{"formula": "Lu7ThV8O24", "sg": "Pm", "xc": "DFT (r2SCAN)", "volume per atom [A^3/atom]": 11.1}
{"formula": "Ba3Pt4Zn4", "sg": "I-43m", "xc": "DFT (r2SCAN)", "density ρ [g/cm^3]": 9.59, "cohesive energy E_c [eV/atom]": 3.86, "density of states at the Fermi level [per eV per atom]": 0.288}
{"formula": "zinc titanium nitride ZnTiN2", "sg": "#9", "case": "(010) face", "xc": "r2SCAN+rVV10", "ionization energy [eV]": 4.51}
{"formula": "Zr3GaO", "sg": "Cmcm", "xc": "DFT (r2SCAN)", "particle elongation (Gibbs–Wulff construction)": 1.11, "Wulff shape flatness": 1.07, "area fraction of the dominant facet family in the Wulff shape [%]": 33, "Wulff-averaged surface energy [J/m^2]": 1.75, "energy of formation of a 5 nm nanocrystal [eV/atom]": -1.267, "sphericity of the Wulff shape": 0.94}
{"formula": "Ni7Be5 intermetallic", "sg": "#164", "case": "H_i", "xc": "DFT (r2SCAN)", "binding energy of an extra hydrogen atom to the host lattice [eV]": -0.54, "ΔV_rel(H_i) [Å^3]": 3.0, "change in total magnetic moment of the cell on adding one H atom [μ_B]": 0.00}
{"formula": "Ca2BN2H", "sg": "Pnma", "xc": "DFT (r2SCAN)", "magnetization M [μ_B/atom]": 0.00}
{"formula": "cobalt nickel gallium hydride Co8Ni8Ga16H", "sg": "#107", "case": "nonmagnetic calculation", "xc": "DFT (r2SCAN)", "ΔH_f [eV/atom]": -0.19}
{"formula": "LiMg4Pd2Pt4Tl", "sg": "#129", "xc": "DFT (r2SCAN)", "volume per atom [A^3/atom]": 15.6}
{"formula": "MgFeV2O8", "sg": "P-1", "xc": "r2SCAN+U", "site magnetic moment (max.) [μ_B]": 3.35, "spontaneous magnetization [T]": 0.00, "lowest energy among non-FM spin configurations, referenced to FM [meV per magnetic atom]": -10}
{"formula": "thallium copper zirconium sulfide TlCuZrS3", "sg": "#63", "xc": "DFT (r2SCAN)", "bulk modulus K [GPa]": 47}
{"formula": "cesium titanium oxide Cs2Ti2O5", "sg": "#12", "case": "(110) face", "xc": "r2SCAN+U+rVV10", "specific surface energy [J/m^2]": 0.57}
{"formula": "Sr3Sn2Se2S3", "sg": "#166", "xc": "DFT (r2SCAN)", "elastic shear modulus [GPa]": 30, "Young modulus [GPa]": 76}
{"formula": "Sc2AlSiSe4", "sg": "P-3m1", "xc": "hybrid DFT (HSE06)", "computed bandgap [eV]": 0.90}
{"formula": "Ni(NO3)2", "sg": "C2/c", "xc": "r2SCAN+U+rVV10", "site magnetic moment (max.) [μ_B]": 1.69, "spontaneous magnetization [T]": 0.00, "lowest energy among non-FM spin configurations, referenced to FM [meV per magnetic atom]": -6}
{"formula": "vanadium tungsten oxide VW2O6", "sg": "#136", "xc": "DFT (r2SCAN)", "ΔH_f [eV/atom]": -2.31}
{"formula": "rhenium aluminum boride Re2AlB2", "sg": "#65", "xc": "DFT (r2SCAN)", "density ρ [g/cm^3]": 13.23, "E_hull (compound itself excluded from the hull) [meV atom⁻¹]": 167, "cohesive energy E_c [eV/atom]": 6.46, "density of states at the Fermi level [per eV per atom]": 0.27}
{"formula": "Ni43Au14Al2", "sg": "P-3", "xc": "DFT (r2SCAN)", "ΔH_f [eV/atom]": -0.01}
{"formula": "CuV2O6", "sg": "Pbcn", "xc": "hybrid DFT (HSE06)", "computed bandgap [eV]": 2.98}
{"formula": "Na2MgSnSi4O12", "sg": "C2", "case": "(20-1) surface", "xc": "DFT (r2SCAN)", "specific surface energy [J/m^2]": 2.28}
{"formula": "FeIrB2O6", "sg": "#148", "xc": "a learned potential, on a structure that the potential relaxed and DFT didn't", "MLIP-relaxed volume (no DFT relaxation) [A^3/atom]": 8.99, "formation energy from a machine-learning potential on its own relaxed structure without DFT relaxation [eV/atom]": -1.959, "energy relative to competing phases from a machine-learning potential, on a geometry optimized with the potential but not with DFT [meV atom⁻¹]": 28}
{"formula": "Ca20Si8O33(CO3)3", "sg": "#1", "xc": "DFT (r2SCAN)", "computed bandgap [eV]": 4.12}
{"formula": "cesium rubidium lutetium hydride Cs2RbLuH6", "sg": "#87", "xc": "hybrid DFT (HSE06)", "computed minimum direct band gap [eV]": 4.02, "computed fundamental gap including spin–orbit effects [eV]": 3.89}
{"formula": "aluminum titanium iridium oxide Al15Ti8IrO40", "sg": "#1", "xc": "hybrid DFT (HSE06)", "ΔH_f [eV/atom]": -3.04}
{"formula": "thorium molybdenum sulfide ThMo6S8", "sg": "#148", "xc": "r2SCAN+rVV10", "bulk modulus K [GPa]": 112}